HSE06 ΔSCF on r²SCAN+rVV10 geometries gives a Cl atom (bonded to Ti; one of 2 alike) of intact adsorbed TiCl4 on clean GaAs(110) surface (coverage 0.74 per nm²) (remark: not checked against measurements) a core-level Cl 2p3/2 binding-energy shift (relative to Cl bonded to Ti in gaseous TiCl4) of -2.76 eV. ωB97X-D3(BJ) gives the gas-phase protolysis Pt(MeCp)(CH3)3 + (CH3)3CNH2 → Pt((CH3)3CNH)(MeCp)(CH3)2 + CH4 an activation entropy at 298 K and 1 bar (from separated reactants, singlet path) of -195.5 J/(mol K) and a zero-point contribution to the activation enthalpy (from separated reactants, singlet path) of -9.8 kJ/mol. r²SCAN+rVV10 predicts that a near-interface Ga dangling bond backed by three N, SiO2 on the polar faces of Al0.25Ga0.75N (0.6 Å into the Al0.25Ga0.75N from interface 1, the metal face, (0001), of Al0.25Ga0.75N against SiO2, total charge 0, reaction: Ga• + H2 → Ga-H + H) (remark: one path at one site in one model; not checked against measurements) has a reaction energy from separated reactants to separated products of 1.28 eV. DD-PBE0 on HSE06 geometries predicts that Si on Hf's site next to Si on Hf's site in HfO2 in Pca21 (charge -1, spin 1/2, about C1 symmetry, nucleus: Hf with 7 O at 2.05 to 2.68 Å, 3.24 Å from the atom with the most spin) (remark: this charge is never the stable one; the electron may be partly the host's own; the isotropic part lacks core polarization) has an isotropic ¹⁷⁷Hf hyperfine coupling a of 12.6 MHz and an axial ¹⁷⁷Hf hyperfine coupling b (A∥ = a + 2b) of 0.82 MHz. DFT (PBEsol) gives the band of the O-H stretch of weakly hydrogen-bonded OH bonded to Si (the higher in wavenumber of 2 such; 2 modes per cell) at the reacting site before the step Sn-O-H* + HfCl4 → Sn-O-HfCl3* + HCl (earlier: SnCl4 binds at O-H and loses Cl as HCl, then H2O replaces the grafted group's Cl with OH, releasing HCl (three times)) on α-cristobalite SiO2(101) with 4.9 single silanols per nm² (1.6 nm² cell) (remark: such values missed their lab check in r2SCAN+rVV10) a harmonic wavenumber (intensity-weighted mean) of 3609 cm-1. HSE06 hybrid DFT gives the AsGaIn≡As• defect near the interface of Al2O3 on As-ended In0.5Ga0.5As(001) (1.4 Å into the In0.5Ga0.5As from interface 2, the lower As-terminated (001) face of In0.5Ga0.5As against Al2O3, total charge 0, reaction: among the atoms of As• + H2S, a step that forms As-S) (remark: one path at one site in one model; not checked against measurements) an energy of the final state relative to the neutral dangling bond alone and H2S in the gas of -0.25 eV. B3LYP-D4/C-PCM predicts that the second intermediate in the aqueous cleavage of the Ge-Ge bond of GeH(GeH3)(OH)-GeH3 (a cluster model of germanium) by NH2O⁻ (3 further explicit waters, etchant at 1 mol/L, associative path; at this point: with the bond broken and a new group on the center) has a Ge-Ge distance (bond to the leaving group) of 4.351 Å. ωB97X-D3(BJ) gives gaseous WCl5(NHtBu)⁻ (doublet, anion of: (tert-butylamido)pentachlorotungsten) a shortest W-Cl distance (center to ligand) of 2.342 Å, a longest W-Cl distance (center to ligand) of 2.409 Å, a W-N distance of 1.929 Å, a smallest Cl-W-Cl angle of 87 degrees, a largest Cl-W-Cl angle of 179 degrees and a smallest Cl-W-N angle of 85 degrees. DFT (PBEsol) gives the band of the C-H stretch of CH3 bonded to N (mixed with the symmetric C-H stretch of CH3 bonded to Si; 2 modes per cell) at the reacting site after the step SiMe3(NMe2) → SiMe3* + NMe2* on clean Cu(111) (0.9 nm² cell) (remark: the product may have lower forms) a mean length of the stretching bonds of 1.112 Å. HISS gives a complex of nitrogen at the oxygen position and a vacancy on the gallium sublattice in β-gallium(III) oxide in No. 12 (on the Ga site with 4 O neighbours at a mean 1.84 Å and the O site with 3 Ga neighbours at a mean 1.87 Å, net spin 1 μB at charge -1 and 0 μB at charge -2, in a metastable form at charge -1) (remark: one charge is never the lowest (negative U); this method missed its lab check) a transition level above valence band (-1/-2) of 2.97 eV and a transition level below conduction band (-1/-2) of 2.42 eV. B2GP-PLYP-D3(BJ)//ωB97X-D3(BJ) gives the gas-phase dissociation Ni(OH)(hfac) → Ni(OH) + hfac (hfac: hexafluoroacetylacetonato) (remark: not checked against measurements; spin-contaminated; an electronic state is unsure) a bond dissociation energy at 0 K of 4.95 eV. r²SCAN+rVV10 predicts that clean anatase TiO2(001) with adsorbed SiH2Cl2 (coverage 0.78 per nm², intact) (remark: partly dissociated, with a bond stretched by over 18%; the real surface's reconstruction is left out; the surface is metastable, as it has a lower form; at best metastable, as a reacted form is lower in r2SCAN+rVV10) has a deformation energy of the surface of 1.31 eV, a deformation energy of the adsorbate of 2.70 eV, an interaction energy of the deformed adsorbate and surface of -6.01 eV, a nonlocal dispersion term of the adsorption energy of -0.33 eV, a zero-point energy change on adsorption of 0.05 eV and a highest harmonic wavenumber of the adsorbate of 2256 cm-1.